strontium selenide (space group Fm-3m), neutral vacant Se site (Va(Se)), 32 atoms per supercell / LDA (remark: doubtful) / net spin magnetisation per cell: 0.218 μ_B / maximum local spin moment: 0.005 μ_B
CdZn2In2O6 (space group R3m), Au substituting for Zn (site 1 of 2), 1 in 8 / vdW-DF-cx (remark: doubtful: the moment doesn't fit the electron count, so bands are partly filled on this k-mesh) / net spin magnetisation per cell: 0.556 μ_B / maximum local spin moment: 0.233 μ_B
Mg3CdZn4O8 (space group Pm), neutral vacant Mg site (Va(Mg)) (site 2 of 3), 32 atoms per supercell / r2SCAN / net spin magnetisation per cell: 2 μ_B / maximum local spin moment: 0.305 μ_B
vacancy-ordered double perovskite rubidium hexabromotellurate, neutral Br self-interstitial (Br(i)), 36 atoms per supercell / PBE+D3(BJ) / net spin magnetisation per cell: 1 μ_B / maximum local spin moment: 0.447 μ_B